Calculations on the (010) facet of La2WO6 in Pmn21, orthorhombic (O termination above 2 O, from the bulk band edges) with DFT (r2SCAN) yield an IP of 6.53 eV.
Calculations on the (010) surface of ZnAlON in Pmc21 (ending in Zn over N, from the bulk band edges) with hybrid DFT (HSE06) yield an IP of 6.70 eV.
With DFT (r2SCAN), we obtain for the (010) facet of In(SeO3)(OH) in P-1, triclinic (2 O termination above Se, from the bulk band edges) an IP of 7.25 eV.
With hybrid DFT (HSE06), we obtain for the (02-21) facet of CPO-27-Cu (C8H2Cu2O6) (O termination above 2 O (out of HCO2), HC (out of HCO2) and Cu, from the bulk band edges) an IP of 6.93 eV.
With DFT (r2SCAN), we obtain for the (001) surface of AgB4O6F in C2 (ending in F over B, from the bulk band edges) an IP of 7.61 eV.
Calculations on the (001) surface of tetragonal LaOF in P4/nmm (ending in half a plane of F over La, from the bulk band edges) with DFT (r2SCAN) yield an IP of 6.94 eV.
With r2SCAN+rVV10, we obtain for the (-111) facet of BaAg2SnTeSe3 in P1, triclinic (TeSe termination above BaAg, from the bulk band edges) an IP of 4.55 eV.
With hybrid DFT (HSE06), we obtain for the (001) facet of Ca3MnN3 in Cmcm, orthorhombic (Ca3MnN3 termination above Ca3MnN3, from the bulk band edges) an IP of 4.01 eV.
With hybrid DFT (HSE06), we obtain for the (001) facet of Sn5Se4 in P21/c, monoclinic (Sn termination above Se, from the bulk band edges) an IP of 4.86 eV.
With hybrid DFT (HSE06), we obtain for the (110) surface of Cd4OS3 in Pmn21 (ending in S over Cd and S, from the bulk band edges) an IP of 6.87 eV.
With r2SCAN+rVV10, we obtain for the (210) surface of Cd7ZnTe8 in F-43m (ending in 2 Te (out of 3 Te) over Cd3Zn, from the bulk band edges) an IP of 5.85 eV.
With DFT (r2SCAN), we obtain for the (010) facet of magnesium metaphosphate (MgP2O6) in C2/c, monoclinic (2 O termination above Mg, from the bulk band edges) an IP of 9.96 eV.
Calculations on the (001) surface of BaSm2PtO5 in P4/mbm (ending in half a plane of O over Sm2O, from the bulk band edges) with hybrid DFT (HSE06) (remark: 4f levels left out) yield an IP of 6.32 eV.
Calculations on the (110) facet of LaAl3O6 in C2/c, monoclinic (O termination above LaAlO2, from the bulk band edges) with hybrid DFT (HSE06) yield an IP of 9.14 eV.
With DFT (r2SCAN), we obtain for the (110) facet of β-magnesium molybdate (O termination above O and Mg, from the bulk band edges) an IP of 7.26 eV.
With DFT (r2SCAN), we obtain for the (311) facet of DyPtSb in F-43m, cubic (Dy termination above Sb, from the bulk band edges) (remark: 4f levels left out) an IP of 2.78 eV.
Calculations on the (101) facet of Cu2BeGeS4 in I-42m, tetragonal (half a plane of Be termination above S, from the bulk band edges) with DFT (r2SCAN) yield an IP of 5.55 eV.
Calculations on the (010) facet of holmium orthoniobate (HoNbO4) in C2/c, monoclinic (2 O termination above Ho, from the bulk band edges) with DFT (r2SCAN) (remark: 4f levels left out) yield an IP of 7.76 eV.
With hybrid DFT (HSE06), we obtain for the (10-11) surface of Ba2H3I in P-3m1 (ending in half a plane of H over H and Ba2I, from the bulk band edges) an IP of 4.53 eV.
Calculations on the (20-1) facet of potassium heptafluoroprotactinate(V) (K2PaF7) in C2/c, monoclinic (half a plane of F termination above F, from the bulk band edges) with hybrid DFT (HSE06) yield an IP of 9.80 eV.
With hybrid DFT (HSE06), we obtain for the (20-1) surface of monoclinic Y2O3 in C2/m (ending in O over O and 2 Y, from the bulk band edges) an IP of 7.23 eV.
With r2SCAN+rVV10, we obtain for the (100) surface of Cs2TlBr5 in Pnma (ending in half a plane of Cs over Cs, 3 Br, 3 Br, half a plane of Cs and Tl, from the bulk band edges) an IP of 4.78 eV.
Calculations on the (10-10) facet of hexagonal perovskite Ba5Nb4O15 (half a plane of O termination above Ba2NbO2, from the bulk band edges) with DFT (r2SCAN) yield an IP of 5.65 eV.
With hybrid DFT (HSE06), we obtain for the (001) surface of AlN in P42/mnm (ending in AlN over AlN, from the bulk band edges) an IP of 6.61 eV. In experiments on AlN (P63mc), the ionisation energy is 9.5 eV (air-exposed epitaxial film, unchanged after sputter and anneal, synchrotron ARUPS).